Simulation summary

| crystal | case | method | remark | mean nearest-neighbor distance of Ga [Å] | shortest nearest-neighbor distance of Ga [Å] | longest nearest-neighbor distance of Ga [Å] | displacement of Ga from the lattice site [Å] | mean nearest-neighbor distance of the replaced atom in the undoped host [Å] |
|---|---|---|---|---|---|---|---|---|
| Ga-doped wurtzite CdS (P6₃mc) with 6.25% of the Cd sites replaced by Ga (1.2×10²¹ cm⁻³) | periodically repeated neutral dopants, r2SCAN+rVV10 lattice constants of the pristine host, site symmetry 3m | r2SCAN | not checked against measurements | 2.370 | 2.365 | 2.372 | 0.01 | 2.534 |